DFT results

Calculations on Ag5NI2 [R-3m] with DFT (PBE) (remark: doubtful: it includes the strain energy of another functional's geometry) yield an energy of formation of 0.4 eV/atom. With PBE+D3(BJ), we obtain for CuSbF2Cl2 [P4mm] an energy of formation of -1.2 eV/atom. Calculations on cubic BiTiO$_3$ [Pm-3m] with DFT (PBEsol) yield a bulk modulus of 195 GPa. Calculations on cubic bismuth(I) iodide [F-43m] with PBE+D3(BJ) yield a density of states at the Fermi level of 1.218 states/eV per atom, a mean Fermi velocity of 3.505 10⁵ m/s and an energy relative to the C2/m (form 1) structure of 928.9 meV/atom. With r2SCAN+D4, we obtain for orthorhombic BiBaO$_2$Cl [Cmcm] a hole mass (harmonic mean over directions) of 2.699 m_e. With DFT (PBEsol), we obtain for Sn3N4 [P31c] (+1.2% uniaxial strain along [1-100]) a volume of 17 Å³/atom. Calculations on monoclinic zinc tungsten oxide (biaxial ε$_∥$ = +1%, (001) plane) with DFT (PBE) (remark: doubtful) yield a hole mass (harmonic mean over directions) of 2.401 m_e. Calculations on cubic rubidium tin triiodide [Pm-3m] with DFT (PBE) yield a calculated band gap of 0.2 eV.